{"compound": "zircon-type ZrSiO4", "system": "nearest-neighbor P_Si–N_O pair, charge -1, spin 1/2, about C1 symmetry, nucleus: P with 3 O at 1.55 to 1.57 Å and 1 N at 1.56 Å, part of the defect, 3.68 Å from the atom with the most spin", "method": "DFT-HSE06", "remark": "this charge is never the stable one", "site spin magnetisation (Voronoi-cell integration) [electrons]": 0.006, "p-projected spin magnetization within the atom's PAW sphere [electrons]": 0.002, "d-orbital spin population in the atom's PAW sphere [electrons]": 0.003}
{"compound": "bixbyite Y2O3", "system": "nearest-neighbor O_i–O_i pair, charge +1, spin 1/2, about C1 symmetry, nucleus: Y with 6 O at 2.16 to 2.32 Å, 2.3 Å from the atom with the most spin", "method": "DD-PBE0 on HSE06 geometries", "site spin magnetisation (Voronoi-cell integration) [electrons]": -0.004}
{"compound": "zinc-blende InP", "space_group": "#216", "system": "Ga_P, charge +3, spin 1/2, about Cs symmetry, nucleus: Ga with 1 P at 2.67 Å and 3 In at 2.78 to 3.02 Å, part of the defect and with the most spin", "method": "PBEsol on HSE06 geometries", "remark": "this charge is never the stable one", "site spin magnetisation (Voronoi-cell integration) [electrons]": 0.246}
{"compound": "baddeleyite (ZrO2)", "system": "nearest-neighbor Ti_Zr–La_Zr pair, charge -2, spin 1/2, about C1 symmetry, nucleus: Zr with 7 O at 2.05 to 2.32 Å, 3.55 Å from the atom with the most spin", "method": "r2SCAN on HSE06 geometries", "site spin magnetisation (Voronoi-cell integration) [electrons]": 0.006}